Interstitial germanium (Ge_i) diffusion in Si3 Ti5 in P63/mcm, no. 193 was studied in r2SCAN, where its μ(Ge) in the lowest-energy state equals 0 μ_B, its ΔV_rel (ground state) equals 14.6 Å3, its shortest Ge–Ti interatomic distance in the most stable configuration equals 2.61 angstrom and its shortest Ge–Si interatomic distance in the most stable configuration equals 3.01 angstrom.